Calculated properties

At the r2SCAN+rVV10 level, CsTmS2 [R-3m] (at 300 K) shows a 100 × F_cubic/F_harmonic at classical thermal displacements of 20, a percent of heat-carrying phonon scattering due to four-phonon processes of 14 and a coherences' conductivity κC as a percentage of total lattice thermal conductivity of 1. According to r2SCAN+rVV10, Rb2MnTe2 [Ibam, orthorhombic] (at a temperature of 300 K) has a lattice thermal conductivity κL of 0.85 W m⁻¹ K⁻¹, a lattice thermal conductivity κ_pure of isotopically pure material of 0.86 W m⁻¹ K⁻¹, a lattice thermal conductivity including grain-boundary scattering (100 nm grains) of 0.68 W m⁻¹ K⁻¹, a lattice contribution to the thermal diffusivity of 0.81 mm²/s, a ρc_v of 1.05 MJ/(m³ K) and a heat-capacity-weighted relative anharmonic linewidth (% of phonon frequency) of 2.8. At the r²SCAN level, RbNdW2O8 [C2/c, monoclinic] (at a temperature of 300 K) shows a 100 × F_cubic/F_harmonic at classical thermal displacements of 15, a percent of heat-carrying phonon scattering due to four-phonon processes of 7 and a coherences' conductivity κC as a percentage of total lattice thermal conductivity of 11. At the r2SCAN + SOC level, electrons in ScCu4In [F-43m, cubic] (remark: The undoped crystal's own electrons and holes change the coefficient by 10 μV/K or more up to 10²⁰ per cm³ at 300 K, up to 10²⁰ at 600 K and up to 10²⁰ at 900 K, and the second set's often at heavier doping and lower temperature too. Those values, of which some even have their sign reversed, hang on the overlap, and on giving electrons and holes the same relaxation time. r2SCAN can close a real gap. HSE06 gives these bands no gap) shows a thermoelectric power at 300 K and a carrier density of 1e+18 cm⁻³ of 19 μV/K, a thermoelectric power at 300 K and a carrier density of 1e+19 cm⁻³ of 18 μV/K, a thermoelectric power at 300 K and a carrier density of 1e+20 cm⁻³ of 7 μV/K and a thermoelectric power at 300 K and a carrier density of 1e+21 cm⁻³ of -27 μV/K. According to HSE06 + SOC, MgHg2CdSe4 [I-42m] has an undoped a-axis Seebeck coefficient at 600 K of -664 μV/K, an undoped a-axis Seebeck coefficient at 900 K of -434 μV/K, an undoped thermopower at 600 K with ∇T along c of -671 μV/K and an undoped thermopower at 900 K with ∇T along c of -440 μV/K. At the r²SCAN level, Ag4CuF7 [C2/m, monoclinic] (remark: has imaginary modes; may be too low, without LO-TO splitting) shows a largest phonon frequency in the Brillouin zone of 551 cm^-1. According to r²SCAN, Gd2Ge2O7 [P41212] has an isochoric specific heat capacity (298 K) of 0.363 J/(g K). According to r2SCAN+rVV10, V3S2 [I4/mmm, tetragonal] has an average volume per atom of 14.9 Å3/atom. At the r²SCAN level, the O 1s core level of stibioclaudetite (SbAsO3) [P21/c] (reference: IrO2, in space group 136) shows a VBM-referenced binding energy (BE) of 529.00 eV, a binding energy shift ΔEB of -1.00 eV, an initial-state BE shift of -2.45 eV and a relaxation contribution to the binding energy shift of 1.44 eV. According to r²SCAN, Sr2CuO2Cl2 [I4/mmm] (at 600 K) has a median vg (heat carriers, lowest-κ direction) of 1.2 km s⁻¹ and a τ_median of heat carriers along the axis of smallest κ of 2.7 ps. At the HSE06 level, Sr3Sn2O7 [I4/mmm] shows a high-frequency dielectric constant ε∞ of 3.58, a refraction index of 1.89, a birefringence of 0.011, a below-gap reflectance of 0.095 and an electronic dipole polarizability of 18.8 Å³ per formula unit. At the r2SCAN+U level, LuWO4 [I4_1/a, tetragonal] shows a heat of formation of -2.92 eV per atom.